{"formula": "Hg3Sb2F12", "sg": "P-1, triclinic", "xc": "r2SCAN+D4", "energy relative to the most stable decomposition products [meV atom⁻¹]": 53}
{"formula": "ZnBe2N2", "sg": "I4/mmm, tetragonal", "xc": "r2SCAN", "energy relative to the most stable decomposition products [meV atom⁻¹]": 26}
{"formula": "Ca2PbMoO6", "sg": "Pc, monoclinic", "xc": "r2SCAN", "energy relative to the most stable decomposition products [meV atom⁻¹]": 46}
{"formula": "NaNH2", "sg": "C2/c, monoclinic", "xc": "r2SCAN+D3", "energy relative to the most stable decomposition products [meV atom⁻¹]": -79}
{"formula": "TiGe", "sg": "Pnma", "xc": "r2SCAN", "energy relative to the most stable decomposition products [meV atom⁻¹]": 36, "total density of states (TDOS) at E_F [per eV per atom]": 0.22}
{"formula": "LiBeB2N3", "sg": "Cm", "xc": "r2SCAN", "energy relative to the most stable decomposition products [meV atom⁻¹]": 19}
{"formula": "RaSr2Ca", "sg": "Fm-3m, cubic", "xc": "r2SCAN", "energy relative to the most stable decomposition products [meV atom⁻¹]": 38, "total density of states (TDOS) at E_F [per eV per atom]": 0.91}
{"formula": "Ge2Sb2Te5", "sg": "Cm, monoclinic", "xc": "r2SCAN+D4", "energy relative to the most stable decomposition products [meV atom⁻¹]": 10}
{"formula": "LiMg2Ni2Sb2", "sg": "R3m, rhombohedral", "xc": "r2SCAN", "energy relative to the most stable decomposition products [meV atom⁻¹]": 46, "total density of states (TDOS) at E_F [per eV per atom]": 0.24}
{"formula": "Sc2TlC", "sg": "P63/mmc", "xc": "r2SCAN", "energy relative to the most stable decomposition products [meV atom⁻¹]": -3, "total density of states (TDOS) at E_F [per eV per atom]": 0.24}
{"formula": "Mg2InB3", "sg": "P-6m2, hexagonal", "xc": "r2SCAN", "energy relative to the most stable decomposition products [meV atom⁻¹]": 29, "total density of states (TDOS) at E_F [per eV per atom]": 0.26}
{"formula": "LaAuO3", "sg": "Pnma, orthorhombic", "xc": "r2SCAN", "energy relative to the most stable decomposition products [meV atom⁻¹]": 96}
{"formula": "Rb2TeI2Cl4", "sg": "P-1, triclinic", "xc": "r2SCAN+rVV10", "energy relative to the most stable decomposition products [meV atom⁻¹]": 38}
{"formula": "ThBiPo", "sg": "P4/nmm, tetragonal", "xc": "r2SCAN+rVV10", "energy relative to the most stable decomposition products [meV atom⁻¹]": -18}
{"formula": "SbCl4F", "sg": "I-4, tetragonal", "xc": "r2SCAN+rVV10", "energy relative to the most stable decomposition products [meV atom⁻¹]": 0}
{"formula": "Hg2Sb4O5Br4", "sg": "C2, monoclinic", "xc": "r2SCAN", "energy relative to the most stable decomposition products [meV atom⁻¹]": 22}
{"formula": "TlPb2Te2Br", "sg": "I4/mmm", "xc": "r2SCAN+rVV10", "energy relative to the most stable decomposition products [meV atom⁻¹]": 30}
{"formula": "SrNb2O6", "sg": "Pmc21, orthorhombic", "xc": "r2SCAN", "energy relative to the most stable decomposition products [meV atom⁻¹]": 39}
{"formula": "Bi2Sb", "sg": "P-3m1, trigonal", "xc": "r2SCAN", "energy relative to the most stable decomposition products [meV atom⁻¹]": 83, "total density of states (TDOS) at E_F [per eV per atom]": 0.51}
{"formula": "CuNbCl6", "sg": "P3, trigonal", "xc": "r2SCAN+D4", "energy relative to the most stable decomposition products [meV atom⁻¹]": 18}
{"formula": "Rb2Zn2AsP", "sg": "P-6m2, hexagonal", "xc": "r2SCAN+rVV10", "energy relative to the most stable decomposition products [meV atom⁻¹]": 9}
{"formula": "SrAlHO2", "sg": "Ima2", "xc": "r2SCAN", "energy relative to the most stable decomposition products [meV atom⁻¹]": 50}
{"formula": "ThZr(CN2)N2", "sg": "R3m, rhombohedral", "xc": "r2SCAN", "energy relative to the most stable decomposition products [meV atom⁻¹]": 20}
{"formula": "Na2Sr2Ti4VSi2O16(PO4)", "sg": "C2, monoclinic", "xc": "r2SCAN", "energy relative to the most stable decomposition products [meV atom⁻¹]": 14, "cohesion energy [eV/atom]": 6.15}